DFT results

When a Ga atom (neighbours O at 1.84, 1.85, 1.86 and 1.91 Å; nearest metal In at 2.92 Å; 3.78 Å from the defect) at an O vacancy holding one H (charge 0; as H on metal; the missing O was bonded to 1 In and 2 Ga; nearest metals Ga at 2.0 Å, Ga at 2.3 Å, In at 2.4 Å, In at 2.7 Å and In at 3.5 Å) in amorphous In-Ga oxide (In:Ga = 1:1) is calculated with DFT (r2SCAN) (remark: a learned potential made the glass; this form is never the stable one in HSE06), the s-orbital spin population in the atom's PAW sphere is 0.004 electrons, the atomic p spin population (PAW sphere) is 0.007 electrons and the d component of the site-projected spin magnetisation (PAW sphere) is 0.001 electrons.

When an In atom (neighbours O at 2.07, 2.08, 2.09, 2.24 and 2.25 Å; nearest metal Zn at 3.13 Å; 4.28 Å from the defect) at an O vacancy holding one H (charge 0; as H on metal; the missing O was bonded to 2 In and 2 Zn; nearest metals In at 2.0 Å, Zn at 2.2 Å, Zn at 2.2 Å, In at 2.2 Å and Ga at 2.7 Å) in amorphous InGaZnO4 of low density (5.24 g/cm³) is calculated with HSE06 on r²SCAN geometries (remark: a learned potential made the glass; it may ionize in a larger cell; this form is never the stable one in HSE06), the s-orbital spin population in the atom's PAW sphere is 0.005 electrons, the atomic p spin population (PAW sphere) is 0.004 electrons and the d component of the site-projected spin magnetisation (PAW sphere) is 0.001 electrons.